Calculated properties

thermal ALD of Ni on Ni(111) from Ni(EtCp)2, then N2O (doses: 10 Pa for 2 s then 100 Pa for 10 s, with 5 s purges) was studied in a mean-field microkinetic model on rev-vdW-DF2 (worse than guessing on published processes) (remark: this model missed its lab check; may miss an oxide, with no Hubbard U; the model has no sink for the precursor's carbon, so any that stays limits growth; no growth of Ni, with solid C favoured; that may be false, as this functional puts deposition too far uphill), where its net growth per cycle (GPC) of Ni at 100 °C equals 0.00 atoms/nm².
Within a mean-field microkinetic model on r2SCAN+rVV10//rev-vdW-DF2 (worse than guessing on published processes), thermal ALD of NiSi from sequential NiCl2 and then Si2H6 pulses on mixed Ni/Si-terminated NiSi(010) (b < a < c axis setting) (doses: 10 Pa for 2 s then 100 Pa for 10 s, with 5 s purges) (remark: this model missed its lab check; growth may be false or begin too cold, as the functionals may put it too far downhill; growth from the precursor alone may be false; some by-products' volatility is assumed; saturation is unsure, as dense layers rebuild the surface; self-limited growth, off the film's composition; the amount may depend on the film's assumed reach) is found to have a net growth per cycle (GPC) of Ni at 100 °C of 21 atoms/nm², a net growth per cycle (GPC) of Si at 100 °C of 42 atoms/nm², a net growth per cycle (GPC) of Ni at 200 °C of 27 atoms/nm², a net growth per cycle (GPC) of Si at 200 °C of 53 atoms/nm², a net growth per cycle (GPC) of Ni at 300 °C of 30 atoms/nm² and a net growth per cycle (GPC) of Si at 300 °C of 60 atoms/nm².